When Ga(B) in tetragonal B1 Fe2 [#140] (25% Ga-doped) is calculated with GGA-PBEsol, the length of lattice vector a is 5.165 Å, the c is 4.307 Å, the mean dopant-site bond length (CN = 10) is 2.294 Å and the lattice volume change on a per-atom basis is 11.25 %.

We ran r²SCAN on monoclinic As1 Nb4 P3 [#7] and found that its length of lattice vector a is 9.183 Å, its unit-cell parameter b is 4.766 Å and its c is 6.239 Å.

When Sb(Nb) in A15 Nb3Ir (1 out of 24) is calculated with r²SCAN, the length of lattice vector a is 5.156 Å, the mean dopant-site bond length (CN = 14) is 3.026 Å and the lattice volume change on a per-atom basis is 0.324 %.

When Mg(W) in monoclinic Al1 O4 W1 [#12] (16.7% Mg-doped) is calculated with r²SCAN, the length of lattice vector a is 9.111 Å, the unit-cell parameter b is 5.784 Å, the c is 4.553 Å, the mean dopant-site bond length (CN = 6) is 2.059 Å and the lattice volume change on a per-atom basis is 0.951 %.

When Ga(Zr) in AlB2-type ZrB2 [#191] (1 out of 8) is calculated with r²SCAN, the length of lattice vector a is 3.135 Å, the c is 3.590 Å, the mean dopant-site bond length (CN = 12) is 2.556 Å and the lattice volume change on a per-atom basis is -0.946 %.

We ran r²SCAN on LaCu2Zn2 [I4/mmm] and found that its length of lattice vector a is 4.111 Å and its c is 10.71 Å.

We ran r²SCAN on CdInGaO4 [Cm] and found that its length of lattice vector a is 10.86 Å, its unit-cell parameter b is 6.161 Å and its c is 6.396 Å.

We ran r²SCAN on P(Se) in rhombohedral Be3 S3 Se1 Zn1 [#160] (1 out of 4) and found that its length of lattice vector a is 3.552 Å, its c is 35.61 Å, its mean dopant-site bond length (CN = 4) is 2.225 Å and its lattice volume change on a per-atom basis is -1.332 %.